Formula; Space group; Theory; Isotropic shear modulus μ (Hill approximation) [GPa]; Hill-averaged Young's modulus [GPa]; C11 [GPa]; C12 [GPa]; C13 [GPa]; C33 [GPa]
Cs2SrF4; I4/mmm, no. 139; PET-MAD-S 1.6 (machine-learned potential); 14.76; 38.66; 72.56; 11.60; 18.10; 63.78